Calculations on a Hf atom (bonded to 6 O at 1.98 to 2.40 Å; 3.4 Å into the monoclinic HfO2(010) from the electrode's outer plane) in a stack of (010)-oriented monoclinic HfO2 between two (001)-oriented TiN electrodes with O added at an areal density of 3.7 nm⁻² with LAK ΔSCF on r²SCAN geometries (remark: atoms' shifts narrowly missed their lab check; one small model of the interface; the oxide's binding energies are probably too high) yield a difference of the Hf 4f binding energy from that of gaseous HfF4 (the solid's counted from the Fermi level, and the gas's from the vacuum level) of -8.53 eV.
With PBEsol ΔSCF on HSE06 geometries, we obtain for the mean line of the regular Hf atoms inside the amorphous HfO2 in a stack of a-HfO2/a-Al2O3 stack (remark: one small model of the interface) a difference of the Hf 4f binding energy from that of gaseous HfF4 (the solid's counted from the valence band maximum of amorphous HfO2, and the gas's from the vacuum level) of -10.48 eV.